{"compound": "In3AlO6", "space_group": "R3", "system": "neutral Cu interstitial, 40-atom cell, from the pure elements", "method": "PET-OMat-S (machine-learned potential)", "E_form [eV]": 3.36}
{"compound": "GaAlN2", "space_group": "Cm", "system": "neutral Al interstitial, 36-atom cell, from the pure elements", "method": "PET-OMat-S (machine-learned potential)", "E_form [eV]": 6.39}
{"compound": "Al4 W1", "space_group": "P1", "system": "neutral point defect W_Al (site 6 of 7), 30-atom simulation cell, W-rich chemical potentials", "method": "LDA", "remark": "doubtful: it includes the strain energy of another functional's geometry", "E_form [eV]": 0.96}
{"compound": "Mn1 P4 Rh1", "space_group": "P2/m", "system": "neutral point defect H_i, 24-atom cell, chemical potentials of the pure elements", "method": "r2SCAN", "remark": "doubtful: it includes the strain energy of another functional's geometry", "E_form [eV]": 0.76}
{"compound": "GeSiO4", "space_group": "P-421m", "system": "neutral Ge vacancy, 24-atom cell, from the pure elements", "method": "MACE-MPA-0 (machine-learned potential)", "E_form [eV]": 10.45}
{"compound": "Mo2 S3 Te1", "space_group": "P3m1", "system": "neutral point defect V_Mo (next to 3 S and 3 Te), 24-atom cell, chemical potentials of the pure elements", "method": "LDA", "remark": "doubtful: it includes the strain energy of another functional's geometry", "E_form [eV]": 3.85}
{"compound": "Pb3 S2 Se1", "space_group": "P-3m1", "system": "neutral point defect Pb_Se, 36-atom cell, chemical potentials of the pure elements", "method": "r2SCAN", "remark": "doubtful", "E_form [eV]": 3.34}
{"compound": "Ge3Si3N8", "space_group": "Pm", "system": "neutral Ge vacancy (site 1 of 3), 28-atom cell, from the pure elements", "method": "PBEsol", "E_form [eV]": 9.46}
{"compound": "Al1 Cu2 In1 O4", "space_group": "P-3m1", "system": "neutral point defect V_O (next to 3 Al and 1 Cu), 32-atom cell, chemical potentials of the pure elements", "method": "r2SCAN", "remark": "doubtful: it includes the strain energy of another functional's geometry", "E_form [eV]": 5.77}
{"compound": "Al4 Ga1 Sb5", "space_group": "Cm", "system": "neutral point defect Sb_Al (site 2 of 2), 50-atom cell, chemical potentials of the pure elements", "method": "PBEsol", "E_form [eV]": 1.61}
{"compound": "ferroelectric lithium metatantalate", "system": "neutral point defect V_Li, 40-atom cell, chemical potentials of the pure elements", "method": "WC", "remark": "doubtful: it includes the strain energy of another functional's geometry", "E_form [eV]": 5.29}
{"compound": "Al5 B1 N6", "space_group": "R3", "system": "neutral point defect B_i, 48-atom cell, chemical potentials of the pure elements", "method": "SevenNet-0 (machine-learned potential)", "E_form [eV]": 2.20}
{"compound": "Li2CdPd", "space_group": "Fm-3m", "system": "neutral Pd-on-Cd antisite, 32-atom cell, from the pure elements", "method": "WC", "remark": "doubtful: it includes the strain energy of another functional's geometry", "E_form [eV]": -0.08}
{"compound": "spinel magnesium gallium oxide", "space_group": "Fd-3m", "system": "neutral point defect V_Mg, 28-atom cell, chemical potentials of the pure elements", "method": "PBEsol", "E_form [eV]": 8.92}
{"compound": "Pb1 Se1 Te1 Zn1", "space_group": "R3m", "system": "neutral point defect Te_Pb, 28-atom cell, chemical potentials of the pure elements", "method": "LDA", "remark": "doubtful: it includes the strain energy of another functional's geometry", "E_form [eV]": 1.31}
{"compound": "Ge1 O8 Si1 Zr2", "space_group": "C2", "system": "neutral point defect V_Zr (site 2 of 2), 24-atom cell, chemical potentials of the pure elements", "method": "SCAN", "remark": "doubtful: it includes the strain energy of another functional's geometry", "E_form [eV]": 17.32}
{"compound": "C1 Ta1 Ti1", "space_group": "Imma", "system": "neutral point defect V_C (next to 2 Ta and 4 Ti), 24-atom cell, chemical potentials of the pure elements", "method": "PBEsol", "E_form [eV]": 2.65}
{"compound": "Mo3 S6 Ta1 Te2", "space_group": "P-6m2", "system": "neutral point defect V_Te, 36-atom cell, chemical potentials of the pure elements", "method": "PET-OMat-S (machine-learned potential)", "remark": "doubtful: it includes the strain energy of another functional's geometry", "E_form [eV]": 1.32}
{"compound": "Si4 Ta1 Ti1", "space_group": "F222", "system": "neutral point defect V_Ta, 36-atom cell, chemical potentials of the pure elements", "method": "r2SCAN", "E_form [eV]": 3.70}
{"compound": "Al1 As8 Ga7", "space_group": "Cm", "system": "neutral point defect V_Ga (site 1 of 5), 32-atom cell, chemical potentials of the pure elements", "method": "MACE-MPA-0 (machine-learned potential)", "E_form [eV]": 2.48}
{"compound": "In8 S1 Se6 Te1", "space_group": "Cm", "system": "neutral point defect Te_i, 32-atom cell, chemical potentials of the pure elements", "method": "LDA", "remark": "doubtful: it includes the strain energy of another functional's geometry", "E_form [eV]": 1.18}
{"compound": "Ni3 Sb4 Zr3", "space_group": "I-43d", "system": "neutral point defect V_Ni, 40-atom cell, chemical potentials of the pure elements", "method": "LDA", "remark": "doubtful: it includes the strain energy of another functional's geometry", "E_form [eV]": 1.24}
{"compound": "beta-trisilicon tetranitride", "system": "neutral point defect V_N (site 1 of 2), 28-atom simulation cell, N-rich chemical potentials", "method": "r2SCAN+D4", "remark": "doubtful: it includes the strain energy of another functional's geometry", "E_form [eV]": 6.17}
{"compound": "Al1 B4 P5", "space_group": "Cm", "system": "neutral point defect V_B (site 3 of 4), 30-atom cell, chemical potentials of the pure elements", "method": "PET-OMat-S (machine-learned potential)", "E_form [eV]": 3.04}